DFT results

Calculations on the nearest metal to an H on metal at interstitial H (charge -1) in InGaZnO4 (amorphous, low density, 5.53 g/cm³) with r²SCAN ΔSCF (remark: not checked against measurements; a learned potential made the glass; most sites include a lasting rearrangement of the glass; most sites probably have a lower form) yield a Ga 2p binding energy shift scatter (1σ, 7 sites where the selected atom is Ga) of 0.19 eV.
With HSE06, we obtain for Ni on Hf's site in monoclinic HfO2 (P21/c) (charge +1, spin 1/2, about C1 symmetry, nucleus: O with 1 Ni at 1.87 Å and 3 Hf at 2.18 to 2.31 Å, 3.82 Å from the atom with the most spin) (remark: a lower, rearranged state exists; the ground state is unsure) an isotropic ¹⁷O hyperfine constant A_iso of 5.43 MHz, a ¹⁷O anisotropic hfi parameter (A∥ − a)/2 of 2.10 MHz, a C_Q(¹⁷O) of -7.76 MHz, an EFG asymmetry parameter η of 0.12, a site spin magnetisation (Voronoi-cell integration) of -0.013 electrons and an integrated s spin density inside the atomic PAW sphere of -0.001 electrons.